Calculated properties

Task: estimate the PBEsol result for SrCa3O4 (R-3m).
Answer: lattice constant a 3.433 Å, lattice constant c 33.71 Å, density 3.936 g/cm³, mean distance to the nearest neighbour 2.417 Å and shortest distance between two atoms 2.405 Å

Task: estimate the r2SCAN result for Mn2Fe3Pt3Ni4 (Pm).
Answer: density of states within about 0.4 eV of the Fermi level 0.718 states/eV per atom, spin polarisation near the Fermi level -45.38 % and largest spin moment on one atom 3.703 μB

Q: What does PBE+D3(BJ) give for a neutral Se vacancy (next to 3 In) in rhombohedral GaInSe2 (R3m) (-1.6% biaxial strain in the (0001) plane of the ordered structure, 28-atom supercell, referenced to the pure elements)?
A: The defect formation energy is 1.51 eV.

Q: What does LDA give for a two-dimensional structure of rhombohedral Sc2F3Br3 (R3) (5-layer-thick film) (remark: doubtful)?
A: The electron affinity is 3.70 eV.

Q: What does PBEsol give for cubic GaN?
A: The lattice constant a is 4.498 Å, the density is 6.111 g/cm³, the mean distance to the nearest neighbour is 1.948 Å and the mean distance from N to its 4 nearest neighbours is 1.948 Å.
When it is measured, a = 4.5 Å (zincblende, 298 K) and the density is 6.095 g/cm³ (zincblende).

Task: estimate the HSE06@PBE result for MgGa2O4 (R3m).
Answer: theoretical widest gap near the Fermi level 4.252 eV and theoretical gap between filled and empty levels 4.252 eV

Task: estimate the PBE result for Zr substituting for Gd in rhombohedral YGdSb2 (R-3m) (1 out of 7) (remark: doubtful).
Answer: substitution energy 1.13 eV

Task: estimate the PBE result for a (010)-oriented surface of monoclinic Ni2GeSi (P21/m) (5.1 Å slab).
Answer: work function 4.52 eV